Simulation summary

ZrMn2B2 (space group I4/mmm), neutral Zr vacancy, 25-atom cell, from the pure elements by r²SCAN → defect formation energy 5.91 eV